Simulation summary

At the DFT-PBEsol level, IrNiGeSi (Pm) (-1.5% biaxial strain in the (001) plane) shows a longest distance from Ge to its first shell of neighbours of 2.755 Å and a strain normal to the (001) plane of 1.671 %.
At the DFT-PBE level, ordered GeS0.5Te0.5 (Cm) (+2.4% [100] uniaxial strain) (remark: doubtful: the result may have an error that comes from the set-up or the analysis) shows a longest distance from Ge to its first shell of neighbours of 3.288 Å.
At the DFT-PBEsol level, ordered Si0.5Ge0.5 (Pmma) ((100) biaxial strain, ε = +1.2%) shows a longest distance from Ge to its first shell of neighbours of 2.451 Å and a strain normal to the (100) plane of -0.556 %.
At the DFT-PBE level, GeSi5N8 (Pm) (+1% uniaxial strain along [010]) shows a longest distance from Ge to its first shell of neighbours of 1.847 Å and a mean transverse strain of -0.183 %.
According to DFT-PBE, MnGeO4 (Cmmm) (+1% biaxial strain in the (001) plane) has a longest distance from Ge to its first shell of neighbours of 1.975 Å and a strain normal to the (001) plane of -0.575 %.
At the DFT-r2SCAN level, ordered Ge0.625Si0.375 (Pmm2) (+1.5% [100] uniaxial strain) shows a longest distance from Ge to its first shell of neighbours of 2.454 Å and a mean transverse strain of -0.260 %.
At the DFT-PBEsol level, GeSi2N4 (Cc) ((001) biaxial strain, ε = -2%) shows a longest distance from Ge to its first shell of neighbours of 1.839 Å and a strain normal to the (001) plane of 1.281 %.
According to DFT-PBE, PtCoGeSi (Pmc21) (-1.5% [100] uniaxial strain) has a longest distance from Ge to its first shell of neighbours of 2.845 Å and a mean transverse strain of 0.564 %.
At the DFT-PBE level, ordered NiGe0.5Si0.5 (Pmn21) shows a longest distance from Ge to its first shell of neighbours of 2.774 Å.
At the DFT-PBE level, Pb3GeSn2 (Imm2) shows a longest distance from Ge to its first shell of neighbours of 2.836 Å.
At the rev-vdW-DF2 level, Ge2Ga2Te5 (R3m) (remark: doubtful: the result may have an error that comes from the set-up or the analysis) shows a longest distance from Ge to its first shell of neighbours of 3.115 Å.
At the DFT-r2SCAN level, SnGeSi2O8 (Imm2) (+1.5% uniaxial strain along [010]) shows a longest distance from Ge to its first shell of neighbours of 1.926 Å and a mean transverse strain of -0.129 %.
According to DFT-PBEsol, Na2CoGeO4 (Pmn21) (+1% biaxial strain in the (100) plane) has a longest distance from Ge to its first shell of neighbours of 1.795 Å and a strain normal to the (100) plane of -0.634 %.
At the DFT-PBEsol level, Pt4GeSi3 (Pmn21) shows a longest distance from Ge to its first shell of neighbours of 2.904 Å.
According to DFT-PBEsol, GeSi2O6 (C222) ((001) biaxial strain, ε = +1.6%) has a longest distance from Ge to its first shell of neighbours of 1.734 Å and a strain normal to the (001) plane of -2.026 %.
According to rev-vdW-DF2, ordered GeS0.5Se0.5 (P21/m) ((001) biaxial strain, ε = +1.2%) has a longest distance from Ge to its first shell of neighbours of 2.597 Å and a strain normal to the (001) plane of -0.519 %.